Relaxed structures from a DFT study of Li on Al's site next to Si on Al's site in AlN (P63mc)

They can include metastable forms, forms that only their symmetry keeps from distorting, and reference structures, such as a clean host or a free molecule. Many lattices were held, and may come from another functional. Learned potentials proposed many of the starting structures, and made any amorphous part.

A supercell with the defect (78 Al, 1 Li, 80 N and 1 Si atoms, net moment 1 μB), relaxed in HSE06:
160
Lattice="-12.4285 0 0 6.2142 -5.3817 9.9579 -1.5536 13.4542 0" pbc="T T T"
Al -6.211 1.801 0.002
Al -4.659 4.488 0.001
Al -6.217 7.173 0.002
Al -3.107 7.185 0.001
Al -10.882 9.843 0.007
Al -7.764 9.868 0
Al -4.664 9.86 0.002
Al -1.536 9.859 0.005
Al -9.319 12.573 0
N -10.866 -0.915 1.787
N -7.769 -0.899 1.895
N -4.661 -0.898 1.897
N -1.554 -0.914 1.899
N -9.311 1.792 1.895
N -6.217 1.799 1.904
N -3.124 1.799 1.905
N -10.862 4.497 1.906
N -7.769 4.484 1.901
N -4.665 4.489 1.904
N -1.567 4.498 1.907
N -9.314 7.183 1.901
N -6.216 7.176 1.904
N -3.111 7.183 1.903
N 0.001 7.173 1.901
N -10.872 9.857 1.9
N -7.766 9.867 1.898
N -4.663 9.859 1.903
N -1.55 9.863 1.899
N -0.003 1.792 2.128
Al -10.825 0.876 2.466
Al -7.758 0.899 2.49
Al -4.669 0.898 2.488
Al -1.612 0.87 2.479
Al -9.32 3.59 2.487
Al -6.215 3.592 2.493
Al -3.111 3.591 2.489
Al -0.001 3.651 2.477
Al -10.867 6.287 2.489
Al -7.768 6.277 2.489
Al -4.661 6.28 2.49
Al -1.56 6.287 2.49
Al -9.311 8.968 2.498
Al -6.217 8.968 2.494
Al -3.111 8.969 2.495
Al 0.001 8.96 2.494
Al -10.856 11.642 2.477
Al -4.668 11.649 2.487
Al -1.564 11.65 2.476
Al -7.763 11.657 2.491
N -9.33 -1.791 4.366
N -6.217 -1.798 4.389
N -3.107 -1.798 4.387
N 0.011 -1.79 4.37
N -7.767 0.895 4.386
N -4.664 0.895 4.388
N -1.561 0.891 4.385
N 1.559 0.88 4.366
N -9.319 3.585 4.391
N -6.215 3.588 4.397
N -3.11 3.589 4.394
N 0.001 3.593 4.386
N -7.769 6.277 4.389
N -4.658 6.28 4.392
N -1.554 6.284 4.396
N 1.557 6.284 4.392
N -9.317 8.973 4.396
N -6.218 8.972 4.393
N -3.107 8.972 4.396
N 0.001 8.969 4.389
Al -7.767 -0.9 4.981
Al -4.663 -0.9 4.984
Al -1.554 -0.904 4.975
Al 1.556 -0.904 4.99
Al -9.317 1.792 4.976
Al -6.214 1.79 4.982
Al -3.114 1.794 4.978
Al -0.001 1.791 4.961
Al -7.768 4.486 4.983
Al -4.662 4.486 4.981
Al -1.557 4.487 4.977
Al 1.558 4.489 4.977
Al -9.318 7.179 4.988
Al -6.215 7.177 4.968
Al -3.108 7.178 4.986
Al 0.003 7.177 4.985
Al -7.766 9.868 5.01
Al -4.666 9.865 4.988
Al -1.55 9.867 4.979
Al 1.556 9.867 4.982
N -6.206 -3.594 6.911
N -3.111 -3.594 6.888
N 0.001 -3.585 6.875
N 3.106 -3.582 6.871
N -7.774 -0.9 6.87
N -4.656 -0.897 6.873
N -1.552 -0.901 6.874
N 1.553 -0.896 6.879
N -6.215 1.79 6.882
N -3.106 1.795 6.877
N 0.002 1.791 6.864
N 3.105 1.794 6.875
N -7.765 4.489 6.891
N -4.66 4.488 6.89
N -1.551 4.485 6.877
N 1.554 4.484 6.876
N -9.31 7.167 6.887
N -6.212 7.168 6.86
N -3.113 7.172 6.895
N 0.004 7.177 6.886
Al -6.213 -1.788 7.517
Al -3.114 -1.797 7.47
Al 0 -1.794 7.473
Al 3.112 -1.795 7.478
Al -7.769 0.889 7.475
Al -4.659 0.89 7.475
Al -1.553 0.895 7.463
Al 1.553 0.898 7.47
Al -6.213 3.58 7.47
Al -3.104 3.587 7.465
Al 0.002 3.585 7.463
Al 3.106 3.588 7.466
Al -7.753 6.288 7.454
Al -4.674 6.283 7.457
Al -1.55 6.278 7.469
Al 1.56 6.279 7.476
Al -6.212 8.949 7.495
Al -3.105 8.975 7.474
Al 0.006 8.976 7.477
Al 3.102 8.971 7.516
N -4.549 -4.663 9.381
N -1.538 -4.483 9.371
N 1.535 -4.48 9.372
N 4.563 -4.54 9.36
N -3.112 -1.812 9.37
N -0.002 -1.787 9.371
N 3.099 -1.787 9.373
N -6.21 -1.684 9.364
N -4.642 0.917 9.372
N -1.554 0.896 9.365
N 1.552 0.906 9.369
N 4.645 0.915 9.371
N -6.213 3.582 9.37
N -3.107 3.604 9.367
N -0.002 3.583 9.365
N 3.117 3.608 9.369
N -7.663 6.323 9.402
N -4.737 6.294 9.405
N -1.565 6.278 9.369
N 1.563 6.256 9.374
Li -6.217 -3.599 9.731
Al 3.118 -3.594 9.949
Al 4.675 -0.903 9.95
Si -6.195 7.18 9.948
Al -3.11 -3.612 9.95
Al -4.675 -0.898 9.95
Al -1.562 -0.903 9.956
Al -6.214 1.778 9.954
Al -3.102 1.801 9.957
Al 0.008 7.181 9.95
Al 3.105 7.207 9.954
